First-principles data

A surface Rh atom (bonded to H and 9 Rh; level with the adsorbate-free surface's top heavy atom; one of 4 alike) beside reacted SiH2(NMe2)2 (split into C4H12N2Si (on Rh) and 2 × H (on Rh)) on clean Rh(111) surface (coverage 1.01 per nm²) was studied in r2SCAN on r2SCAN+rVV10 geometries (remark: other products may be lower), where its ground-state Bader charge of Rh equals -0.02 e and its Bader charge of Rh with the core hole (hole charge included) equals -0.13 e. Selenium incorporated on the oxygen sublattice (Se_{O}) in monoclinic HfO2 in P21/c, No. 14 (on the O site with 3 Hf neighbours at a mean 2.08 Å, net spin 1 μB at charge +1 and 0 μB at charge 0) was studied in r2SCAN + one-dimensional multiphonon theory with HSE06 coupling (remark: it has rearranged away from the named sites; one charge is never the lowest (negative U); the host also self-traps holes; such values missed their lab check badly, and real capture can be far faster), where its direct multiphonon hole capture cross-section at 300 K, charge state 0 equals 6.1e-17 cm². Within LAK with a full core hole on r2SCAN geometries, an O atom (neighbours Ga at 1.82 Å (which has 4 O), Ga at 1.89 Å (4 O), In at 2.24 Å (6 O); 1.53 Å from the defect) at an O vacancy (charge +2; the missing O was bonded to 2 Ga and 1 Zn; nearest metals Ga at 1.9 Å, Ga at 2.0 Å, Zn at 2.7 Å, Zn at 2.8 Å and Zn at 3.2 Å) in melt-quenched amorphous InGaZnO4 (quench rate 3 K/ps) (1 eV broadening, energy scale calibrated to ZnO's measured peak) (remark: such values missed their lab check; a learned potential made the glass) is found to have an O K-edge XANES onset energy at σ = 0.25 Mb of 532.36 eV, a center of gravity of the O K-edge absorption from 528 to 548 eV of 538.59 eV, an energy position of peak 1 of 2 in the O K-edge X-ray absorption near-edge structure of 534.1 eV and an energy of the 2nd of 2 maxima in the oxygen K-edge X-ray absorption spectrum of 539.2 eV. The platinum interstitial (Pt_{i}) in alpha-quartz SiO2 (in the growth that favours it most, with chemical potentials relative to the elements of 0 eV for Pt) was studied in r2SCAN with HSE06 band edges (remark: a lower state may be missing; not checked against measurements), where its formation energy (charge +1, Fermi level at VBM) equals 1.39 eV, its formation energy (charge 0, Fermi level at VBM) equals 4.84 eV, its formation energy (charge -1, Fermi level at VBM) equals 11.22 eV, its formation energy (charge -2, Fermi level at VBM) equals 17.16 eV and its formation energy ΔEf with the Fermi level at the center of the bandgap equals 4.84 eV. The reaction C2F3O2* + H* → CF3COOH at a full inhibitor layer of CF3COOH (bound by CF3COOH + OH* → C2O2F3* + H2O; 3.6 per nm²) on amorphous Al2O3 with 7.2×10¹⁴ OH/cm² (1.11 nm² cell) was studied in transition-state theory on r2SCAN+rVV10 (remark: this method missed its lab check on layers' densities and losses; one patch of a glass that a learned potential made; the loss may only thin the layer; the slab has a lower form), where its log10 of the net rate per site in s⁻¹ at 150 °C, ignoring competing reactions equals -1.1, its log10 of the net rate per site in s⁻¹ at 250 °C, ignoring competing reactions equals 2.6, its log10 of the net rate per site in s⁻¹ at 350 °C, ignoring competing reactions equals 5.1 and its log10 of the net rate per site in s⁻¹ at 450 °C, ignoring competing reactions equals 6.8. Within PBEsol on rescaled r2SCAN geometries (VASP), interstitial Pt at the extrinsic stacking fault on (111) in Ge in Fd-3m, No. 227 (charge 0) (remark: not checked against measurements) is found to have a segregation energy E_seg for the most favourable site at or adjacent to the fault (negative for binding) of -0.146 eV. The reaction [C3H4F3S]* + MoCl5 → Cl* + [C3H4F3S]MoCl4 at a full inhibitor layer of CF3C2H4SH (bound by CF3C2H4SH + NH2* → C3H4SF3* + NH3; 3.4 per nm²), less one molecule per cell, on amorphous Si3N4 with 4.3 NH2 and 4.3 NH per nm² (1.16 nm² cell) was studied in HSE06-D3(BJ)//r2SCAN+rVV10 (remark: not checked against measurements; its edge-sharing tetrahedra may be unusually reactive; one patch of a glass that a learned potential made; the reference layer relaxed to a lower form; the slab has a lower form), where its transition-state energy referenced to the reactants at infinite separation equals 0.02 eV, its activation barrier from the adsorbed state equals 1.18 eV, its ΔE_rxn (separated reactants → adsorbed products) equals -1.27 eV and its E(separated products) − E(separated reactants) equals -0.21 eV. Within DFT (PBEsol), Pt-substituted Mo(110) with 25% Pt in the first atomic layer (remark: the added element's arrangement is assumed) is found to have a vacuum work function of 4.70 eV.